DFT results

1. baddeleyite-type hafnia, O–Nb complex (O_i–Nb_Hf), charge -2, spin 1/2, about C1 symmetry, nucleus: O with 3 Hf at 2.14 to 2.21 Å and 1 Nb at 2.32 Å, 2.32 Å from the atom with the most spin: r2SCAN on HSE06 geometries (remark: in a test radical the isotropic part was over 25% off the all-electron value) isotropic hyperfine parameter a for ¹⁷O -3.85 MHz, ¹⁷O dipolar hyperfine coupling T (A∥ = a_iso + 2T) -2.31 MHz
2. B1 magnesia, Na–Ga complex (Na_Mg–Ga_Mg), charge -1, spin 1/2, about C2v symmetry, nucleus: O with 4 Mg at 2.02 to 2.12 Å, 1 Ga at 2.09 Å and 1 Na at 2.23 Å, 2.09 Å from the atom with the most spin, mean of 2 alike: HSE (remark: this charge is never the stable one) isotropic hyperfine parameter a for ¹⁷O -114 MHz, ¹⁷O dipolar hyperfine coupling T (A∥ = a_iso + 2T) -10.9 MHz, eQV_zz/h at the ¹⁷O nucleus -2.31 MHz, asymmetry parameter of the electric-field-gradient (EFG) tensor 0.87, spin density integrated over the atom's Voronoi cell 0.073 electrons, s-orbital spin population in the atom's PAW sphere 0.012 electrons
3. hexagonal lanthana [P-3m1, no. 164], Cr substitutional on La (Cr_La), charge -1, spin 2, about C1 symmetry, nucleus: O with 1 Cr at 2.05 Å and 3 La at 2.36 to 2.38 Å, 2.05 Å from the atom with the most spin: DD-PBE0 on HSE06 geometries isotropic hyperfine parameter a for ¹⁷O 1.28 MHz, ¹⁷O dipolar hyperfine coupling T (A∥ = a_iso + 2T) 0.94 MHz, eQV_zz/h at the ¹⁷O nucleus -1.90 MHz, spin density integrated over the atom's Voronoi cell 0.033 electrons
4. alpha-aluminum oxide [R-3c, no. 167], Cd substitutional on Al (Cd_Al), charge +1, spin 1, about C3 symmetry, nucleus: O with 4 Al at 1.85 to 2.00 Å, 3.81 Å from the atom with the most spin, mean of 3 alike: r2SCAN on HSE06 geometries (remark: in a test radical the isotropic part was over 25% off the all-electron value) isotropic hyperfine parameter a for ¹⁷O -4.24 MHz, ¹⁷O dipolar hyperfine coupling T (A∥ = a_iso + 2T) -3.37 MHz
5. zircon-type hafnium orthosilicate, Al–Al complex (Al_Si–Al_Si), charge -1, spin 1/2, about Cs symmetry, nucleus: O with 1 Al at 1.73 Å and 2 Hf at 2.04 to 2.18 Å, 2.75 Å from the atom with the most spin, mean of 2 alike: HSE (remark: this charge is never the stable one) isotropic hyperfine parameter a for ¹⁷O -5.01 MHz, ¹⁷O dipolar hyperfine coupling T (A∥ = a_iso + 2T) -7.13 MHz, eQV_zz/h at the ¹⁷O nucleus -0.90 MHz, asymmetry parameter of the electric-field-gradient (EFG) tensor 0.84, spin density integrated over the atom's Voronoi cell 0.040 electrons, s-orbital spin population in the atom's PAW sphere 0.001 electrons
6. monoclinic zirconium dioxide, La–F complex (La_Zr–F_O), charge +1, spin 1/2, on the O site with 3 Zr at a mean 2.09 Å, about C1 symmetry, nucleus: O with 3 Zr at 2.15 to 2.25 Å and 1 La at 2.40 Å, 4.48 Å from the atom with the most spin: DD-PBE0 on HSE06 geometries (remark: a lower, rearranged state exists) isotropic hyperfine parameter a for ¹⁷O -3.10 MHz, ¹⁷O dipolar hyperfine coupling T (A∥ = a_iso + 2T) -2.14 MHz, eQV_zz/h at the ¹⁷O nucleus 0.91 MHz, spin density integrated over the atom's Voronoi cell 0.012 electrons
7. α-quartz germania, vacancy–Y complex (V_O–Y_Ge), charge 0, spin 1/2, about C1 symmetry, nucleus: O with 2 Ge at 1.76 to 1.78 Å, 2.57 Å from the atom with the most spin: r2SCAN on HSE06 geometries (remark: this charge is never the stable one; in a test radical the isotropic part was over 25% off the all-electron value) isotropic hyperfine parameter a for ¹⁷O -108 MHz, ¹⁷O dipolar hyperfine coupling T (A∥ = a_iso + 2T) -10.8 MHz
8. cubic Y2O3 [Ia-3], Si on Y's site next to Zr on Y's site, charge +1, spin 1/2, on the Y site with 6 O at a mean 2.28 Å and the Y site with 6 O at a mean 2.28 Å, about C1 symmetry, nucleus: O with 1 Zr at 2.19 Å and 3 Y at 2.25 to 2.34 Å, 2.19 Å from the atom with the most spin: r2SCAN on HSE06 geometries (remark: this charge is never the stable one; in a test radical the isotropic part was over 25% off the all-electron value) isotropic hyperfine parameter a for ¹⁷O -10.5 MHz, ¹⁷O dipolar hyperfine coupling T (A∥ = a_iso + 2T) -2.80 MHz
9. beta-gallium(III) oxide, Fe–Ca complex (Fe_Ga–Ca_Ga), charge -1, spin 5/2, on the Ga site with 6 O at a mean 2.00 Å and the Ga site with 6 O at a mean 2.00 Å, about C1 symmetry, nucleus: O with 3 Ga at 1.85 to 2.11 Å and 1 Fe at 2.08 Å, 2.08 Å from the atom with the most spin: DD-PBE0 on HSE06 geometries isotropic hyperfine parameter a for ¹⁷O -9.73 MHz, ¹⁷O dipolar hyperfine coupling T (A∥ = a_iso + 2T) -2.93 MHz, eQV_zz/h at the ¹⁷O nucleus -2.87 MHz, spin density integrated over the atom's Voronoi cell 0.079 electrons
10. HZO (HfZrO4) [Pc, no. 7], N–N complex (N_O–N_O), polar orthorhombic phase, Hf and Zr in alternate (001) planes, charge -1, spin 1/2, on the O site with 2 Hf and 1 Zr at a mean 2.11 Å and the O site with 2 Hf and 2 Zr at a mean 2.19 Å, about C1 symmetry, nucleus: O with 2 Zr at 2.14 to 2.26 Å and 2 Hf at 2.15 to 2.25 Å, 2.79 Å from the atom with the most spin: DD-PBE0 on HSE06 geometries (remark: this charge is never the stable one) isotropic hyperfine parameter a for ¹⁷O -10.9 MHz, ¹⁷O dipolar hyperfine coupling T (A∥ = a_iso + 2T) -4.27 MHz, eQV_zz/h at the ¹⁷O nucleus -1.53 MHz, spin density integrated over the atom's Voronoi cell 0.025 electrons
11. bixbyite indium(III) oxide [Ia-3, no. 206], Zn–N complex (Zn_In–N_O), charge +2, spin 1, on the In site with 6 O at a mean 2.19 Å, about C1 symmetry, nucleus: O with 4 In at 2.15 to 2.24 Å, 2.98 Å from the atom with the most spin: r2SCAN on HSE06 geometries (remark: in a test radical the isotropic part was over 25% off the all-electron value) isotropic hyperfine parameter a for ¹⁷O -4.45 MHz, ¹⁷O dipolar hyperfine coupling T (A∥ = a_iso + 2T) -1.89 MHz
12. anatase TiO2 [I41/amd], Mg on Ti's site next to N on O's site, charge 0, spin 1/2, about Cs symmetry, nucleus: O with 1 N at 1.36 Å and 3 Ti at 2.06 to 2.60 Å, 1.36 Å from the atom with the most spin: DD-PBE0 on HSE06 geometries isotropic hyperfine parameter a for ¹⁷O -26.6 MHz, ¹⁷O dipolar hyperfine coupling T (A∥ = a_iso + 2T) -53.3 MHz, eQV_zz/h at the ¹⁷O nucleus -9.92 MHz, spin density integrated over the atom's Voronoi cell 0.297 electrons